Relaxed structures from a DFT study of SiH2I2 adsorbed on bare Ta(110)

They can include metastable forms and reference structures, such as a clean host or a free molecule. Learned potentials proposed many of the starting structures, and made any amorphous part.

A slab (H2I2SiTa64), relaxed in r2SCAN+rVV10 with the first 32 atoms held:
69
Lattice="11.4097 0 0 -3.8032 10.7572 0 0 0 28" pbc="T T F"
Ta 0.951 1.345 5
Ta 3.803 1.345 5
Ta 6.656 1.345 5
Ta 9.508 1.345 5
Ta 0 4.034 5
Ta 2.852 4.034 5
Ta 5.705 4.034 5
Ta 8.557 4.034 5
Ta -0.951 6.723 5
Ta 1.902 6.723 5
Ta 4.754 6.723 5
Ta 7.606 6.723 5
Ta -1.902 9.412 5
Ta 0.951 9.412 5
Ta 3.803 9.412 5
Ta 6.656 9.412 5
Ta 0 0 7.329
Ta 2.852 0 7.329
Ta 5.705 0 7.329
Ta 8.557 0 7.329
Ta -0.951 2.689 7.329
Ta 1.902 2.689 7.329
Ta 4.754 2.689 7.329
Ta 7.606 2.689 7.329
Ta -1.902 5.379 7.329
Ta 0.951 5.379 7.329
Ta 3.803 5.379 7.329
Ta 6.656 5.379 7.329
Ta -2.852 8.068 7.329
Ta 0 8.068 7.329
Ta 2.852 8.068 7.329
Ta 5.705 8.068 7.329
Ta 3.801 1.342 9.633
Ta 9.515 1.336 9.61
Ta 6.675 1.365 9.604
Ta 0.004 4.032 9.636
Ta 2.841 4.016 9.618
Ta 5.696 4.045 9.632
Ta 8.549 4.011 9.606
Ta 6.665 9.431 9.615
Ta 0.949 1.344 9.654
Ta -0.957 6.711 9.674
Ta 1.909 6.724 9.701
Ta 4.753 6.723 9.7
Ta 7.601 6.721 9.667
Ta -1.894 9.413 9.654
Ta 0.959 9.422 9.657
Ta 3.812 9.403 9.668
Ta -0.93 2.653 11.847
Ta 8.586 0.009 11.87
Ta 5.767 0.145 11.857
Ta 1.911 2.695 11.899
Ta 4.752 2.714 11.867
Ta 7.625 2.698 11.898
Ta 9.409 5.229 11.918
Ta 0.95 5.324 11.899
Ta 3.72 5.277 11.918
Ta 6.653 5.339 11.906
Ta -0.017 8.08 11.942
Ta 8.55 8.076 11.915
Ta 5.792 8.17 11.903
Ta -0.903 10.738 11.916
Ta 7.595 10.737 11.904
Ta 2.85 8.113 12.173
Si 1.213 9.447 13.774
H 2.382 8.304 13.999
I 4.809 6.704 14.108
I -1.1 6.656 14.153
H 0.962 9.537 15.24

A slab (H2I2SiTa64), relaxed in r2SCAN+rVV10 with the first 32 atoms held:
69
Lattice="11.4097 0 0 -3.8032 10.7572 0 0 0 28" pbc="T T F"
Ta 0.951 1.345 5
Ta 3.803 1.345 5
Ta 6.656 1.345 5
Ta 9.508 1.345 5
Ta 0 4.034 5
Ta 2.852 4.034 5
Ta 5.705 4.034 5
Ta 8.557 4.034 5
Ta -0.951 6.723 5
Ta 1.902 6.723 5
Ta 4.754 6.723 5
Ta 7.606 6.723 5
Ta -1.902 9.412 5
Ta 0.951 9.412 5
Ta 3.803 9.412 5
Ta 6.656 9.412 5
Ta 0 0 7.329
Ta 2.852 0 7.329
Ta 5.705 0 7.329
Ta 8.557 0 7.329
Ta -0.951 2.689 7.329
Ta 1.902 2.689 7.329
Ta 4.754 2.689 7.329
Ta 7.606 2.689 7.329
Ta -1.902 5.379 7.329
Ta 0.951 5.379 7.329
Ta 3.803 5.379 7.329
Ta 6.656 5.379 7.329
Ta -2.852 8.068 7.329
Ta 0 8.068 7.329
Ta 2.852 8.068 7.329
Ta 5.705 8.068 7.329
Ta 0.966 1.344 9.649
Ta 3.803 1.341 9.627
Ta 6.653 1.322 9.608
Ta -0.009 4.025 9.648
Ta 2.841 4.022 9.617
Ta -0.948 6.735 9.626
Ta 1.915 6.731 9.637
Ta -1.895 9.412 9.626
Ta 0.953 9.41 9.626
Ta 3.805 9.401 9.639
Ta 6.67 9.429 9.621
Ta 9.518 1.355 9.701
Ta 5.7 4.038 9.661
Ta 8.558 4.03 9.682
Ta 4.755 6.728 9.685
Ta 7.593 6.727 9.666
Ta 1.977 2.649 11.869
Ta 7.494 2.566 11.867
Ta 4.718 2.69 11.874
Ta 3.72 5.295 11.921
Ta 0.974 5.358 11.876
Ta -1.85 5.477 11.918
Ta -2.832 8.101 11.885
Ta 0.039 8.084 11.882
Ta 2.84 8.086 11.914
Ta 5.759 8.159 11.897
Ta -3.714 10.72 11.915
Ta -0.928 10.713 11.884
Ta 1.893 10.729 11.886
Ta 6.651 5.37 12.009
Ta 4.723 10.709 11.959
Ta -0.977 2.817 12.059
H -0.443 4.522 12.997
Si 8.328 4.118 13.665
I 4.865 6.657 14.132
I 10.055 0.858 14.229
H 8.431 4.025 15.155

A slab (H2I2SiTa64), relaxed in r2SCAN+rVV10 with the first 32 atoms held:
69
Lattice="11.4097 0 0 -3.8032 10.7572 0 0 0 28" pbc="T T F"
Ta 0.951 1.345 5
Ta 3.803 1.345 5
Ta 6.656 1.345 5
Ta 9.508 1.345 5
Ta 0 4.034 5
Ta 2.852 4.034 5
Ta 5.705 4.034 5
Ta 8.557 4.034 5
Ta -0.951 6.723 5
Ta 1.902 6.723 5
Ta 4.754 6.723 5
Ta 7.606 6.723 5
Ta -1.902 9.412 5
Ta 0.951 9.412 5
Ta 3.803 9.412 5
Ta 6.656 9.412 5
Ta 0 0 7.329
Ta 2.852 0 7.329
Ta 5.705 0 7.329
Ta 8.557 0 7.329
Ta -0.951 2.689 7.329
Ta 1.902 2.689 7.329
Ta 4.754 2.689 7.329
Ta 7.606 2.689 7.329
Ta -1.902 5.379 7.329
Ta 0.951 5.379 7.329
Ta 3.803 5.379 7.329
Ta 6.656 5.379 7.329
Ta -2.852 8.068 7.329
Ta 0 8.068 7.329
Ta 2.852 8.068 7.329
Ta 5.705 8.068 7.329
Ta 0.949 1.343 9.631
Ta 6.667 1.347 9.622
Ta 9.506 1.345 9.619
Ta -0.017 4.016 9.591
Ta 5.728 4.033 9.628
Ta 8.556 4.036 9.63
Ta 7.6 6.73 9.648
Ta -1.911 9.431 9.643
Ta 3.811 9.418 9.62
Ta 6.649 9.415 9.643
Ta 3.814 1.342 9.656
Ta 2.864 4.034 9.71
Ta -0.954 6.736 9.709
Ta 1.904 6.722 9.686
Ta 4.757 6.713 9.652
Ta 0.941 9.407 9.653
Ta 2.783 0.032 11.84
Ta 0.827 5.216 11.824
Ta 6.693 5.339 11.847
Ta 5.705 0.019 11.881
Ta 8.566 0.015 11.877
Ta 11.358 0.038 11.894
Ta 4.874 2.662 11.909
Ta 7.651 2.659 11.884
Ta 10.442 2.686 11.886
Ta 5.713 8.051 11.896
Ta 2.922 8.163 11.922
Ta 8.479 8.162 11.911
Ta 1.886 2.621 11.979
Ta 3.835 5.43 12.02
Ta 9.443 5.354 11.977
Ta 0.103 8.101 12.058
H 1.537 9.166 13.001
Si 1.957 6.57 13.613
I 3.461 3.444 14.244
I -1.632 7.119 14.237
H 1.812 6.52 15.101

A slab (H2I2SiTa64), relaxed in r2SCAN+rVV10 with the first 32 atoms held:
69
Lattice="11.4097 0 0 -3.8032 10.7572 0 0 0 28" pbc="T T F"
Ta 0.951 1.345 5
Ta 3.803 1.345 5
Ta 6.656 1.345 5
Ta 9.508 1.345 5
Ta 0 4.034 5
Ta 2.852 4.034 5
Ta 5.705 4.034 5
Ta 8.557 4.034 5
Ta -0.951 6.723 5
Ta 1.902 6.723 5
Ta 4.754 6.723 5
Ta 7.606 6.723 5
Ta -1.902 9.412 5
Ta 0.951 9.412 5
Ta 3.803 9.412 5
Ta 6.656 9.412 5
Ta 0 0 7.329
Ta 2.852 0 7.329
Ta 5.705 0 7.329
Ta 8.557 0 7.329
Ta -0.951 2.689 7.329
Ta 1.902 2.689 7.329
Ta 4.754 2.689 7.329
Ta 7.606 2.689 7.329
Ta -1.902 5.379 7.329
Ta 0.951 5.379 7.329
Ta 3.803 5.379 7.329
Ta 6.656 5.379 7.329
Ta -2.852 8.068 7.329
Ta 0 8.068 7.329
Ta 2.852 8.068 7.329
Ta 5.705 8.068 7.329
Ta 0.939 1.326 9.605
Ta 3.796 1.345 9.634
Ta 6.643 1.332 9.628
Ta 9.504 1.359 9.619
Ta -0.939 6.744 9.618
Ta -1.896 9.407 9.615
Ta 0.948 9.416 9.647
Ta 3.793 9.409 9.634
Ta 6.666 9.419 9.626
Ta -0.013 4.035 9.667
Ta 2.834 4.032 9.672
Ta 5.703 4.034 9.673
Ta 8.557 4.037 9.693
Ta 1.908 6.737 9.659
Ta 4.763 6.733 9.662
Ta 7.618 6.713 9.658
Ta 0.03 0.025 11.894
Ta 5.663 0.025 11.883
Ta 8.521 0.041 11.856
Ta 1.803 2.546 11.922
Ta 4.758 2.646 11.884
Ta 7.526 2.611 11.938
Ta 10.42 2.656 11.894
Ta 0.908 5.428 11.907
Ta -1.819 5.483 11.92
Ta -2.809 8.077 11.874
Ta 0.011 8.074 11.901
Ta 5.783 8.172 11.903
Ta -0.965 10.727 11.865
Ta 3.775 5.333 11.962
Ta 6.639 5.398 12.021
Ta 2.952 8.061 11.986
H 4.383 9.168 12.939
Si 4.985 6.625 13.727
I 8.485 4.116 14.142
I 2.423 4.106 14.176
H 4.891 6.724 15.216

A slab (H2I2SiTa64), relaxed in r2SCAN+rVV10 with the first 32 atoms held:
69
Lattice="11.4097 0 0 -3.8032 10.7572 0 0 0 28" pbc="T T F"
Ta 0.951 1.345 5
Ta 3.803 1.345 5
Ta 6.656 1.345 5
Ta 9.508 1.345 5
Ta 0 4.034 5
Ta 2.852 4.034 5
Ta 5.705 4.034 5
Ta 8.557 4.034 5
Ta -0.951 6.723 5
Ta 1.902 6.723 5
Ta 4.754 6.723 5
Ta 7.606 6.723 5
Ta -1.902 9.412 5
Ta 0.951 9.412 5
Ta 3.803 9.412 5
Ta 6.656 9.412 5
Ta 0 0 7.329
Ta 2.852 0 7.329
Ta 5.705 0 7.329
Ta 8.557 0 7.329
Ta -0.951 2.689 7.329
Ta 1.902 2.689 7.329
Ta 4.754 2.689 7.329
Ta 7.606 2.689 7.329
Ta -1.902 5.379 7.329
Ta 0.951 5.379 7.329
Ta 3.803 5.379 7.329
Ta 6.656 5.379 7.329
Ta -2.852 8.068 7.329
Ta 0 8.068 7.329
Ta 2.852 8.068 7.329
Ta 5.705 8.068 7.329
Ta 9.511 1.327 9.617
Ta 6.67 1.359 9.586
Ta 5.701 4.042 9.63
Ta 8.556 4.041 9.642
Ta -0.958 6.721 9.635
Ta 1.928 6.73 9.618
Ta 4.758 6.717 9.638
Ta 7.596 6.731 9.627
Ta 6.649 9.407 9.625
Ta 3.81 1.347 9.65
Ta 0.953 1.355 9.718
Ta -0.001 4.014 9.68
Ta 2.843 4.027 9.66
Ta -1.909 9.423 9.671
Ta 0.95 9.408 9.664
Ta 3.807 9.395 9.657
Ta 5.838 0.126 11.85
Ta 10.366 2.618 11.917
Ta 4.747 2.71 11.878
Ta 7.575 2.698 11.858
Ta 3.867 5.335 11.888
Ta 1.082 5.397 11.9
Ta 6.67 5.403 11.883
Ta 9.443 5.411 11.916
Ta -0.059 7.988 11.899
Ta 8.513 8.044 11.882
Ta 5.7 8.062 11.875
Ta 4.803 10.735 11.89
Ta 7.533 10.721 11.947
Ta 2.963 0 11.998
Ta 1.934 2.712 12.021
Ta 2.806 8.041 11.982
H 1.343 7.033 12.974
Si 0.927 9.561 13.651
I -0.312 4.278 14.133
I 1.42 0.825 14.247
H 0.94 9.409 15.138

A slab (H2I2SiTa64), relaxed in rev-vdW-DF2 with the first 32 atoms held:
69
Lattice="11.4314 0 0 -3.8105 10.7776 0 0 0 28.0532" pbc="T T F"
Ta 0.953 1.348 5.01
Ta 3.81 1.348 5.01
Ta 6.669 1.348 5.01
Ta 9.526 1.348 5.01
Ta 0 4.042 5.01
Ta 2.857 4.042 5.01
Ta 5.716 4.042 5.01
Ta 8.573 4.042 5.01
Ta -0.953 6.736 5.01
Ta 1.906 6.736 5.01
Ta 4.763 6.736 5.01
Ta 7.621 6.736 5.01
Ta -1.906 9.43 5.01
Ta 0.953 9.43 5.01
Ta 3.81 9.43 5.01
Ta 6.669 9.43 5.01
Ta 0 0 7.343
Ta 2.857 0 7.343
Ta 5.716 0 7.343
Ta 8.573 0 7.343
Ta -0.953 2.694 7.343
Ta 1.906 2.694 7.343
Ta 4.763 2.694 7.343
Ta 7.621 2.694 7.343
Ta -1.906 5.389 7.343
Ta 0.953 5.389 7.343
Ta 3.81 5.389 7.343
Ta 6.669 5.389 7.343
Ta -2.857 8.083 7.343
Ta 0 8.083 7.343
Ta 2.857 8.083 7.343
Ta 5.716 8.083 7.343
Ta 6.669 1.341 9.609
Ta -0.015 4.034 9.64
Ta -0.957 6.734 9.615
Ta 6.676 9.452 9.627
Ta 3.815 1.337 9.658
Ta 0.953 1.351 9.657
Ta 9.524 1.361 9.657
Ta 2.856 4.031 9.653
Ta 5.731 4.043 9.683
Ta 8.571 4.041 9.709
Ta 1.905 6.749 9.679
Ta 4.764 6.729 9.697
Ta 7.619 6.727 9.678
Ta -1.895 9.437 9.656
Ta 0.954 9.425 9.718
Ta 3.797 9.416 9.69
Ta 0.007 0.022 11.907
Ta 2.833 0.033 11.916
Ta 8.574 0.02 11.879
Ta 5.769 0.077 11.94
Ta 7.569 2.583 11.943
Ta -0.921 2.694 11.915
Ta 1.886 2.669 11.915
Ta 4.766 2.664 11.883
Ta 3.769 5.304 11.94
Ta 0.921 5.377 11.877
Ta -1.84 5.47 11.949
Ta -0.104 8.027 11.946
Ta -2.844 8.091 11.876
Ta 5.789 8.206 11.892
Ta 6.643 5.425 12.048
Ta 2.91 7.987 12.087
H 2.351 6.247 12.985
Si 4.949 6.714 13.734
I 8.388 4.155 14.185
I 1.178 9.265 14.196
H 4.841 6.706 15.236

A slab (H2I2SiTa64), relaxed in vdW-DF2 with the first 32 atoms held:
69
Lattice="11.7143 0 0 -3.9048 11.0444 0 0 0 28.7476" pbc="T T F"
Ta 0.976 1.381 5.134
Ta 3.905 1.381 5.134
Ta 6.834 1.381 5.134
Ta 9.762 1.381 5.134
Ta 0 4.142 5.134
Ta 2.928 4.142 5.134
Ta 5.857 4.142 5.134
Ta 8.786 4.142 5.134
Ta -0.976 6.902 5.134
Ta 1.953 6.902 5.134
Ta 4.881 6.902 5.134
Ta 7.809 6.902 5.134
Ta -1.953 9.663 5.134
Ta 0.976 9.663 5.134
Ta 3.905 9.663 5.134
Ta 6.834 9.663 5.134
Ta 0 0 7.525
Ta 2.928 0 7.525
Ta 5.857 0 7.525
Ta 8.786 0 7.525
Ta -0.976 2.761 7.525
Ta 1.953 2.761 7.525
Ta 4.881 2.761 7.525
Ta 7.809 2.761 7.525
Ta -1.953 5.523 7.525
Ta 0.976 5.523 7.525
Ta 3.905 5.523 7.525
Ta 6.834 5.523 7.525
Ta -2.928 8.283 7.525
Ta 0 8.283 7.525
Ta 2.928 8.283 7.525
Ta 5.857 8.283 7.525
Ta 0.975 1.384 9.892
Ta 3.913 1.368 9.89
Ta 6.834 1.374 9.856
Ta 9.757 1.397 9.891
Ta -0.018 4.136 9.874
Ta 2.925 4.13 9.888
Ta 5.872 4.142 9.921
Ta -0.98 6.901 9.862
Ta 1.953 6.915 9.914
Ta 4.884 6.894 9.934
Ta 7.808 6.894 9.916
Ta 3.894 9.648 9.93
Ta -1.939 9.668 9.888
Ta 6.841 9.686 9.862
Ta 8.78 4.143 9.958
Ta 0.98 9.656 9.965
Ta 0.003 0.018 12.191
Ta 2.894 0.043 12.181
Ta 8.791 0.027 12.16
Ta 5.921 0.072 12.244
Ta 7.749 2.646 12.248
Ta 1.937 2.738 12.198
Ta 4.883 2.719 12.165
Ta -0.926 2.756 12.182
Ta 3.87 5.434 12.234
Ta 0.941 5.508 12.161
Ta -0.107 8.227 12.246
Ta -2.906 8.296 12.156
Ta 5.931 8.408 12.192
Ta -1.886 5.61 12.254
Ta 6.803 5.56 12.328
Ta 2.999 8.166 12.367
H 2.402 6.385 13.247
Si 5.097 6.862 14.044
I 8.578 4.272 14.609
I 1.264 9.449 14.618
H 4.992 6.852 15.536
